Computed values

According to DFT (r2SCAN), FHfN in P2$_1$/c, #14 has a bulk modulus of 156 GPa.

At the DFT (r2SCAN) level, Pd$_2$Th in Cmcm, #63 shows a density of 11.86 g/cm³, an energy above competing phases of 19 meV/atom, a cohesive energy of 5.61 eV/atom and a states at Fermi level of 0.30 per eV per atom.

According to DFT (r2SCAN), BInO$_5$Sn in Cmc2$_1$, #36 has a formation energy of -1.97 eV per atom.

According to DFT (r2SCAN), Rb2BaW2O8 in R-3m has a magnetic moment of 0.00 μB per atom.

At the DFT (r2SCAN) level, Na4SiS4 in P-421c shows a volume of 22.0 Å³ per atom.

According to r²SCAN, with faces that a learned potential relaxed and DFT didn't, CuNdO$_2$ in P6$_3$/mmc, #194 has a formation energy of a 5 nm particle, from slabs that a learned potential relaxed and DFT didn't of -2.302 eV per atom.

According to DFT (r2SCAN), AlSbZr(001) in P4/nmm, #129 has a surface energy of 0.43 J/m².

At the B3LYP-D3(BJ) level, (C2H5)3SnN(CH3)2 (T = 350 °C) shows a saddle energy on oxide of -0.62 eV and a reaction energy on oxide of -0.79 eV.

According to DFT (PBE), Au$_2$BaLa(110) in Fm$\bar{3}$m, #225 has a work function of 2.56 eV.

At the r²SCAN+rVV10 level, Cl$_3$Li$_2$Tl(011) in Immm, #71 (remark: perhaps lowered by a distortion) shows a surface energy of 0.55 J/m².

According to DFT (r2SCAN), Li$_2$PbPd(110) in F$\bar{4}$3m, #216 has a surface energy of 0.74 J/m².

At the DFT (r2SCAN) level, B$_3$CNb$_3$ in Cmcm, #63 shows a magnetic moment of 0.00 μB per atom.